First-principles data

1. InGaZnO4 with an amorphous structure, O atom (bonded to 2 In, 1 Ga and 1 Zn at 1.91 to 2.60 Å), defect-free, quenched sample 7: r²SCAN (remark: such values missed their lab check; a learned potential made the glass) ¹⁷O quadrupole coupling C_Q (eQV_zz/h) -1.95 MHz, quadrupolar asymmetry parameter η_Q 0.85